Calculated properties

We ran rev-vdW-DF2 on the reaction Cu(hfac)(vtms)* → Cu(hfac)* + vtms* on Al-terminated θ-CuAl2(001) precovered with 15.9 Al per nm² (1.83 nm² cell, hfac: hexafluoroacetylacetonate, vtms: vinyltrimethylsilane, SiC5H12) (remark: this method missed its lab check on clean surfaces' barriers; the surface itself rearranges; a bond is so stretched that an adsorbate may be little more than its pieces; an adsorbed state may be short-lived; it may split as it lands; only an estimate, as no saddle converged; further bonds break past the saddle) and found that its energy barrier for the surface reaction from the adsorbed initial state is 0.32 eV.
When an O atom (bonded to 1 Ga and 2 Zn; 3.60 Å from the defect) at an O vacancy holding one H (charge -1; as H on metal; the missing O was bonded to 2 Ga and 2 Zn; nearest metals Ga at 1.8 Å, Zn at 2.6 Å, Zn at 2.8 Å, Zn at 3.3 Å and Zn at 3.4 Å) in amorphous gallium-zinc oxide (1:2 Ga:Zn) is calculated with DFT-r2SCAN (remark: not checked against measurements; a learned potential made the glass; metals trap two of the electrons, and in HSE06 such forms are almost never as stable as charge +1; includes a lasting rearrangement of the glass; without the cell's charged background, about 0.2 eV higher per unit of positive charge; with the core hole its sign may differ), the initial-state ΔBE(O 1s) vs. the O mean in the defect-free film is -0.24 eV and the ΔEB(O 1s, initial state) with respect to the same site in the defect-free cell is -0.16 eV.
We ran RPBE on the vacancy-mediated Al self-diffusion jump in tetragonal Al3Ti intermetallic (I4/mmm) (2.71 Å hop from the Al 4d site to a symmetry-equivalent site, Δr = (-0.5, -0.5, 0) in fractional coordinates, D022 phase) (remark: not checked against measurements) and found that its forward hop barrier is 0.50 eV.
When Si–O bond cleavage in SiH2(OH)–OSiH3 (HSQ cluster model) by HF2⁻ in aqueous solution (associative pathway, 3 additional explicit waters, etchant concentration 1 mol/L) is calculated with ωB97M-V/SMD//B3LYP-D4 (remark: this method missed its lab check), the gas-phase electronic component of the free-energy barrier at 25 °C is -61.7 kJ/mol, the continuum solvation correction ΔΔG_solv to the free-energy barrier at 25 °C is 40.6 kJ/mol, the zero-point correction to the Gibbs free energy barrier at 25 °C is 10.5 kJ/mol, the finite-temperature enthalpy correction to the Gibbs free energy barrier (without ZPVE) at 25 °C is -0.5 kJ/mol and the contribution of the entropy of activation to ΔG‡ at 25 °C (−TΔS‡) is 52.4 kJ/mol.